r2SCAN+rVV10 predicts that CuTaS3 (P21/m) has a pressure derivative of the band gap of -39.5 meV/GPa, a calculated hydrostatic deformation potential of the gap (dE_g/dlnV) of 1.27 eV, a calculated V(∂Eg^dir/∂V) of 0.69 eV and an inverse volume compressibility of 32.2 GPa.

DFT-r2SCAN gives tetragonal Mg4P2O (#139) a pressure derivative of the band gap of 23.4 meV/GPa, a calculated hydrostatic deformation potential of the gap (dE_g/dlnV) of -2.12 eV, a calculated V(∂Eg^dir/∂V) of -2.78 eV and an inverse volume compressibility of 90.6 GPa.

r2SCAN+rVV10 gives Hg3(SO4)2(OH)2·H2O (C2/c) a pressure derivative of the band gap of 2.0 meV/GPa, a calculated hydrostatic deformation potential of the gap (dE_g/dlnV) of -0.09 eV, a calculated V(∂Eg^dir/∂V) of -0.40 eV and an inverse volume compressibility of 48.0 GPa.

DFT-r2SCAN predicts that orthorhombic CaZrO3 (#63) has a pressure derivative of the band gap of 12.4 meV/GPa, a calculated hydrostatic deformation potential of the gap (dE_g/dlnV) of -2.04 eV, a calculated V(∂Eg^dir/∂V) of -2.04 eV and an inverse volume compressibility of 164 GPa. As measured, CaZrO3 (GdFeO3-type perovskite, Pnma) has a bulk modulus of 154 GPa (isothermal, from high-pressure compression).